{"formula": "the reaction N2O* → NO* + N* on Rh(111) precovered with 1.9 (EtCp) per nm²", "case": "1.57 nm² cell", "xc": "optB88-vdW//rev-vdW-DF2", "remark": "the same calculation in rev-vdW-DF2 missed its lab check on clean surfaces' barriers; the clean surface's cell may differ in width", "energy of the transition state less that on the clean surface, both relative to the gas [eV]": -0.03}
{"formula": "the reaction Si3H8* + Cl* → SiH3SiH2SiH2* + HCl* on Ni/Si-terminated NiSi(111) precovered with 6.9 Cl per nm²", "case": "1.16 nm² cell", "xc": "optB88-vdW//rev-vdW-DF2", "remark": "the same calculation in rev-vdW-DF2 missed its lab check on clean surfaces' barriers; the surface itself rearranges; it binds differently on the clean surface", "energy of the transition state less that on the clean surface, both relative to the gas [eV]": 0.95}
{"formula": "reaction Ru(cymene)(chd)* → Ru(cyclo[CH2CHCHCHCHCH])(cymene)* + H* on Ru(10-15) precovered with 5.9 O per nm²", "case": "1.69 nm² cell, chd: 1,3-cyclohexadiene, cymene: p-cymene", "xc": "r²SCAN+rVV10//rev-vdW-DF2", "remark": "the same calculation in rev-vdW-DF2 missed its lab check on clean surfaces' barriers; the barrier may be far too high, as the path may not begin at the reactant's lowest pose; the layer rearranges into a higher form than its reference, and a lower one may exist; the search may have missed a lower arrangement of the layer; it binds differently on the clean surface", "energy of the transition state less that on the clean surface, both relative to the gas [eV]": 3.40}
{"formula": "breakup of surface-bound Al(CH3)3 into adsorbed Al(CH3)2 and CH3 fragments on the (321) face of molybdenum already carrying 3.0 (CH3)3CN per square nanometer", "case": "surface cell area 1.67 nm²", "xc": "RPBE//rev-vdW-DF2", "remark": "the layer has a lower arrangement that the search missed; the layer rearranges into a higher form than its reference, and a lower one may exist; the search may have missed a lower arrangement of the layer; the clean surface's cell may differ in width; the clean surface's value is doubtful", "energy of the transition state less that on the clean surface, both relative to the gas [eV]": 2.61}
{"formula": "surface reaction SiH2Cl2* → SiHCl2* + H* on silicon-terminated CoSi2(111) precovered with 1.3 iPr-amd/nm²", "case": "1.49 nm² cell, iPr-amd: N,N'-diisopropylacetamidinate", "xc": "rev-vdW-DF2", "remark": "this method missed its lab check on clean surfaces' barriers; the clean surface's cell may differ in width; the clean surface's value is doubtful; it binds differently on the clean surface", "energy of the transition state less that on the clean surface, both relative to the gas [eV]": 0.43}
{"formula": "reaction Ir(C2H4)2(acac)* → Ir(C2H4)2* + acac* on Ir(111) precovered with 15.5 Zn per nm²", "case": "1.61 nm² cell, acac: acetylacetonate", "xc": "optB88-vdW//rev-vdW-DF2", "remark": "the same calculation in rev-vdW-DF2 missed its lab check on clean surfaces' barriers; the barrier may be far too high, as the path may not begin at the reactant's lowest pose; the saddle is mainly another motion than the bond's breaking; it binds differently on the clean surface", "energy of the transition state less that on the clean surface, both relative to the gas [eV]": 1.65}
{"formula": "reaction Ti(N(CH3)2)4* → Ti(CH3NCH2)(N(CH3)2)3* + H* on Si-terminated C54-TiSi2(111) precovered with 13.2 H per nm²", "case": "surface cell area 1.82 nm²", "xc": "RPBE//rev-vdW-DF2", "remark": "the layer has a lower arrangement that the search missed; the surface itself rearranges; counts from the reactant's rearranged layer; the search may have missed a lower arrangement of the layer; may include a further rebuilding of the surface", "energy of the transition state less that on the clean surface, both relative to the gas [eV]": 0.74}